[r²SCAN+D3(BJ)-ATM] CdMg2O6Zn3 (C2, no. 5) (remark: doubtful: it includes the strain energy of another functional's geometry): mixing energy relative to MgZnO2 and CdZnO2 in the P-4m2 structure = 2.578 meV/atom